Simulation summary

| Compound | Space group | Functional | Result |
|---|---|---|---|
| CdCu2HfSe4 | I-42m | r²SCAN | incompressibility 63 GPa |
| Br6Cs3Lu | P21/c | HSE | calculated band gap 5.74 eV |
| Bi2Hf2S7 | P-3m1 | r2SCAN+rVV10 | volume per atom 24.2 A^3/atom |
| Mg2N2Zn | P63/mmc | r2SCANh | calculated lowest direct bandgap 1.38 eV; theoretical density 3.91 g/cm3 |
| AlLaMg | P-62m | r²SCAN | formation energy per atom -0.34 eV/atom |
| C3Hf5SSn | R3m | r²SCAN | theoretical density 11.64 g/cm3; signed distance to the hull of all other phases (positive above) 8 meV atom⁻¹; cohesive energy Ec 7.24 eV/atom; DOS(EF) 0.22 per eV per atom |
| CCo2Mn2 | P4/mmm | GGA-PBE | largest atomic magnetic moment 3.59 μB; saturation magnetization 0.56 T; magnitude of the spin polarization at the Fermi level 9 %; min(E_non-FM) − EFM -140 meV per magnetic atom |
| As2O12W3 | P31m | r²SCAN | formation energy per atom -1.99 eV/atom |